DFT results

Compound, Symmetry, Case, Method, Remark, Result
monoclinic BiSe2, No. 12, -, r2SCAN+rVV10 and r2SCAN, -, hole polaron coupling constant (Froehlich alpha) 0.721; polaron binding energy for holes 11 meV; m* (hole polaron) 0.29 m₀; mean polar LO phonon energy 16 meV
CsCdP3O9, Pnma, -, r2SCAN, -, rms displacement u_rms of P along [100] at T = 298 K 0.114 Å; b-axis RMS displacement of P at 298 K 0.096 Å; r.m.s. amplitude of thermal vibration of P along the c-axis at T = 298 K 0.094 Å; rms displacement u_rms of O along [100] at T = 298 K 0.147 Å; b-axis RMS displacement of O at 298 K 0.137 Å; r.m.s. amplitude of thermal vibration of O along the c-axis at T = 298 K 0.125 Å
half-Heusler ScNiBi, F-43m, -, r2SCAN, -, elastic constant C11 189 GPa; elastic constant C12 55.0 GPa; elastic constant C44 57.6 GPa
WMo2S6, P3m1, -, r2SCAN with spin–orbit coupling, "The undoped crystal's own electrons and holes change the coefficient by 10 μV/K or more up to 10¹⁸ per cm³ at 900 K, and the second set's often at heavier doping and lower temperature too. Those values hang on the gap, and on giving electrons and holes the same relaxation time. r2SCAN usually makes a gap too narrow. HSE06 gives these bands a gap of 1.45 eV", 600 K conductivity-to-relaxation-time ratio (undoped) 0.00026 ×10¹⁸ per Ω m s; 900 K conductivity-to-relaxation-time ratio (undoped) 0.014 ×10¹⁸ per Ω m s
rhombohedral CsDyS2, No. 166, -, r2SCAN+rVV10, 4f levels left out, calculated direct band gap 2.97 eV
cubic Ba2HoNbO6, No. 225, conduction-band electrons, HSE06, -, "S (900 K, doping 1e+18 cm⁻³) -767 μV K⁻¹; S (900 K, doping 1e+19 cm⁻³) -569 μV K⁻¹; S (900 K, doping 1e+20 cm⁻³) -370 μV K⁻¹; S (900 K, doping 1e+21 cm⁻³) -175 μV K⁻¹"
YAg2SbSe4, P2/m, -, r2SCAN, without LO-TO splitting, ω_max(Γ) 189 cm^-1
trigonal MnPtGeO6, No. 163, -, r2SCAN+U, -, vibrational free energy at 50 K 78 meV per atom; vibrational free energy at 100 K 77 meV per atom; vibrational free energy at 200 K 71 meV per atom; vibrational free energy at 298 K 59 meV per atom; vibrational free energy at 600 K -11 meV per atom; vibrational free energy at 1000 K -159 meV per atom